Calculated properties

pristine (110) facet of Cu, ordered monolayer of the phosphonic acid C10H6F17O3P (R-PO(OH)2 → RPO3H* + ½ H2, R = 1H,1H,2H,2H-perfluorodecyl), packing density 2.79 molecules/nm², 1 per supercell | rev-vdW-DF2 (remark: this kind of calculation missed its lab check; such tilts were far too large) | tilt angle of the tails relative to the surface normal: 48 °
BAs in #216, Li interstitial at the As-core 90° Shockley partial dislocation, Burgers vector 1/6⟨112⟩, line along ⟨110⟩, glide plane (111), core structure: glide set, with the double-period reconstruction, one defect per 13.5 Å of line | HSE06 on r2SCAN geometries (remark: the same calculation in r2SCAN missed its lab check in Si; includes the potential of a charged line, which depends on the cell; an electronic state is unsure) | E_bind to the dislocation, positive when bound, EF at 46% of Eg from the valence band maximum, q_core = -2 and q_bulk = +1: 1.02 eV | binding energy to the dislocation in charge state +1 (positive = attractive): -0.10 eV
CH3CH2OH* → CH3CHOH* + H* on EtCp-precovered Mo(110) (2.3 EtCp/nm²), periodic surface cell of 1.75 square nanometres | rev-vdW-DF2 | length of the breaking C-H bond in the transition state: 1.50 Å | magnitude of the imaginary frequency at the transition state in the rigid-slab approximation: 1061 cm^-1 | Bader charge on the adsorbate in the transition state (net): -0.42 e | zero-point energy contribution to the forward activation barrier: -0.16 eV
unsupported (100) nanosheet comprising 4 cationic layers of orthorhombic Pca21-HfO2, c as the polar axis, uptake of 2 H2O per surface in a 25 Å² cell | LDA on r2SCAN+rVV10 geometries (remark: not checked against measurements) | excess energy over the bulk monoclinic (P21/c) polymorph and free H2O molecules at 0 K: -141.1 meV per cation
NiCl2(10-14) with one added NiCl2 unit, reaction Ni* + 2 Cl* + DME(g) → NiCl2(DME)(g) (DME = 1,2-dimethoxyethane) at the added Ni atom (originally bonded to 4 Cl), in-plane supercell area: 1.44 nm2 | RPBE//r2SCAN+rVV10 (remark: not checked against measurements; its electronic state is in doubt) | net reaction energy per atom removed: -0.13 eV
gas-phase reaction CH2CHNCCH2 → CH2CNH + C2H2 | ωB97M(2)//PBE0-D3(BJ) (remark: the same calculation in ωB97M-V missed its lab check on main-group barriers) | ΔH‡(298 K), single step: 364.5 kJ/mol
ZB GaAs, complex of a gallium vacancy and carbon replacing arsenic, M_tot = 2 μ_B at q = -2, M_tot = 1 μ_B at q = -3 | HSE06 (remark: the pair isn't bound at some charges; such barriers missed their lab check, and real ones can be far lower) | classical electron trapping barrier from configuration-coordinate potential energy curves, defect charge -2 before capture: 0.16 eV | Marcus-theory energy barrier to electron capture, initial charge -2: 0.35 eV | non-radiative hole-capture barrier by Marcus theory, starting from charge state -3: 0.33 eV
first transition state (TS1) of Si–O bond cleavage by H2O, assisted by HF, in the Si(OSiH3)3-OH cluster model of SiO2 in water, 3 further explicit waters, etchant at 1 mol/L, associative path; at this point: Si-O forms and 3 H transfers | B3LYP-D4/C-PCM | r(Si–O_leaving): 1.719 Å | imaginary-mode frequency νi (magnitude): 443 cm^-1 | incipient Si–O bond length: 1.830 Å | bond angle between the attacking and departing groups: 87 °
a shorted capacitor of polar (Pca21) Hf0.5Zr0.5O2 (001) between O-ended IrO2(100) electrodes, 8 cation planes thick, ordered alloy, rutile IrO2 strained to fit the film, abrupt single-domain model, polarization counted from cubic fluorite, with 1 O added for each outermost cation at its top interface, polarized away from the top interface | PBEsol on r2SCAN+rVV10 geometries (remark: not checked against measurements; the film became distorted at an interface; the reference film became distorted at an interface) | n-type Schottky barrier shift at the top interface with respect to the stoichiometric case: 0.25 eV
ZrSi2 in Cmcm, Cl trapped at a vacancy of Si, the lowest of the inequivalent Si sites, Cl next to 10 Si and 4 Zr | r2SCAN (remark: not checked against measurements; includes the vacancy's move to another kind of site) | binding energy of interstitial chlorine to the vacancy excluding ZPE (positive for attraction): 3.61 eV | Eb of interstitial Cl to the vacancy (with ZPE, Eb > 0 for attraction): 3.62 eV
amorphous In-Ga-Zn-O (In:Ga:Zn = 2:3:1), In atom (with a share of the trapped electrons; neighbours O at 2.18, 2.19, 2.23 and 2.24 Å; nearest metal Ga at 2.69 Å; 3.87 Å from the defect) at an O vacancy holding one H (charge -1; as H on metal; the missing O was bonded to 1 In, 1 Ga and 2 Zn; nearest metals Zn at 1.8 Å, Zn at 1.9 Å, Ga at 2.1 Å, In at 2.4 Å and In at 3.4 Å) | LAK ΔSCF on r2SCAN geometries (remark: not checked against measurements; a learned potential made the glass; metals trap two of the electrons, and in HSE06 such forms are almost never as stable as charge +1; without the cell's charged background, about 0.2 eV higher per unit of positive charge) | In 3d core-level binding energy shift relative to the In average in the defect-free film: -0.66 eV
amorphous In-Ga-Zn oxide (In:Ga:Zn = 3:2:1), hydroxyl's O at an O vacancy holding two H (charge +2) | r2SCAN (remark: such values missed their lab check; a learned potential made the glass) | ¹⁷O C_Q magnitude (mean of 8 sites): 5.45 MHz | 8-site minimum of the magnitude of C_Q = eQV_zz/h for O-17: 3.35 MHz | 8-site maximum of the magnitude of C_Q = eQV_zz/h for O-17: 7.61 MHz | 1σ scatter of absolute ¹⁷O C_Q values over 8 sites: 1.35 MHz | mean absolute nuclear quadrupole coupling constant C_Q of oxygen-17 across the 3 sites bonded to 2 indium and 1 gallium neighbours: 4.97 MHz | mean absolute nuclear quadrupole coupling constant C_Q of oxygen-17 across the 4 sites bonded to 1 indium and 1 gallium neighbours: 6.34 MHz
RuTi in #221, vacancy-assisted silver migration, substituting for Ti, as a complex with a vacant Ti site | optB86b-vdW on r2SCAN geometries (remark: not checked against measurements; an upper bound; activation energies built on it missed their lab check) | Em (3D): 2.54 eV | maximum saddle-point energy of the dopant-moving jumps, with the lowest dopant–vacancy pair as zero: 2.37 eV
ZrO2 (polar orthorhombic, No. 29) doped with La and Nb on 6.25% and 6.25% of the cation sites respectively, εxx = εyy = +2% referred to the polar phase's (001) plane, this phase's own lowest-energy orientation, one SQS realization, Zr28La2Nb2O64 | r2SCAN (remark: not checked against measurements) | relative energy (polar Pca2_1 film = 0): -9.7 meV per formula unit
amorphous Si3N4 with 4.3 F and 4.3 NH per nm², etch step (*N)2(*NH)SiF + HCl(g) → (*N)(*NH)SiClF + *NH (HCl breaking the Si-N back bond (to *N)), at the Si that starts bonded to F at 1.59, N at 1.69, N at 1.80 and N at 1.84 Å, whose 1.80 Å bond breaks, 1.16 nm² cell | r2SCAN+rVV10 (remark: not checked against measurements; one patch of a glass that a learned potential made; one site of one small amorphous model; the surface is metastable, as it has a lower form) | adsorption energy of the pre-reaction complex (negative if exothermic): -0.40 eV | net energy change from non-interacting reactants to product at the preferred site among those tested: -1.67 eV
gaseous Sn(OH)(dmamp), name: (1-dimethylamino-2-methyl-2-propoxo)(hydroxo)tin | G0W0@ωB97X-D3(BJ)//ωB97X-D3(BJ) (remark: not checked against measurements) | electron binding energy of occupied level 26, numbered downward from the highest with degenerate levels taken together: 28.9 eV | electron binding energy of occupied level 27, numbered downward from the highest with degenerate levels taken together: 29.7 eV